compound; space group; system; functional; result
V2CuAuSe4; P-6m2; -; PBE; volume 19.3 Å³ per atom
HfZr2O6; I4/mmm; at 6 GPa; HSE06@PBE; calculated band gap 5.43 eV
Mg3Cd5S7Se; R3m; -; PET-MAD-S 1.6 (machine-learned potential); bulk modulus 58 GPa
PtNi3Si4; Pm; -; PBE; volume 13.0 Å³ per atom